CdSnO₂ (space group Pmm2), neutral V_Cd defect (site 1 of 2), 24-atom cell | mBEEF | computed maximum bandgap in the neighbourhood of the Fermi energy 0.283 eV
ScInGaAlAs₄ (space group Pm) | r2SCAN meta-GGA | mean interatomic distance between indium and its 4 nearest neighbouring atoms 2.641 Å | mean interatomic distance between scandium and its 4 nearest neighbouring atoms 2.617 Å
Ti₂RuAu (space group P4/mmm), Zr_Ti defect, 1 in 16 | rev-vdW-DF2 (remark: doubtful: it includes the strain energy of another functional's geometry) | ΔE_sub 0.08 eV
Cr₂Ag₂SbS₆ (space group C2/m) | M05-2X | highest spin moment of any atom 3.133 μB
tetragonal strontium hafnate (space group I4/mcm), Te_Hf defect, 12.5% Te | HSE06 hybrid DFT (remark: doubtful: the cell's symmetry or starting geometry may have kept it from a lower structure) | cell length a 5.763 Å | cell parameter along the c axis 8.325 Å | average distance from the impurity site to the 6 nearest atoms 2.140 Å | volume change per atom 1.048 %
Nb₂Rh (space group I4/mcm) | DFT (PBEsol) | min. optical phonon freq. at Γ (imag. as negative) 120.6 1/cm
TiIrCoSi (space group F4̄3m), Ge_Si defect, 1 in 8 | HSE06 hybrid DFT (remark: not the ground state; doubtful: it includes the strain energy of another functional's geometry) | ΔE_sub 0.66 eV
Ca₇Mg₂N₆ (space group C2/m), S_N defect (5-fold site), 1 in 12 | HSE06 hybrid DFT | computed maximum bandgap in the neighbourhood of the Fermi energy 1.147 eV | computed ε(lowest unoccupied) − ε(highest occupied) 0.567 eV | M_tot per cell 1 μB | highest spin moment of any atom 0.046 μB
Tl3Sb2AsTe6 (space group C2/m) | SOGGA | formation energy per atom -0.15 eV per atom
Co₃Sn₂ (space group R3̄m), neutral Co_Sn defect (6-fold site), 30-atom cell, Co-rich | MACE-MPA-0 (machine-learned potential) | defect formation enthalpy ΔH_f 1.20 eV
Ag₈Ga₂Sb (space group C2/m) | HSE06 hybrid DFT | formation energy per atom 0.00 eV per atom
RhAu2Bi4 (space group C2/m) | r2SCAN meta-GGA | cell length a 10.60 Å | lattice constant b 8.809 Å | cell parameter along the c axis 9.118 Å